Calculations on the reaction O-H* + Ru(EtCp)2 → O-Ru(EtCp)* + EtCpH (Ru(EtCp)2 = bis(ethylcyclopentadienyl)ruthenium) at a full inhibitor layer of octylphosphonic acid (bound by OctPO3H2 + OH* → PC8H18O3* + H2O; 0.7 per nm²) on methylated a-SiO2 (SiOCH model) with 2.8 Si-CH3 and 1.4 OH per nm² (1.45 nm² slab cell, gas phase at 10 Pa) with transition-state theory on HSE06-D3(BJ)//r²SCAN+rVV10 (remark: not checked against measurements; one patch of a glass that a learned potential made; the slab may have a lower form; with estimated vibrations) yield a log₁₀ of the net reaction rate per surface site (s⁻¹) at 150 °C, side reactions ignored of -23.0, a log₁₀ of the net reaction rate per surface site (s⁻¹) at 250 °C, side reactions ignored of -17.9 and a log₁₀ of the net reaction rate per surface site (s⁻¹) at 350 °C, side reactions ignored of -14.7.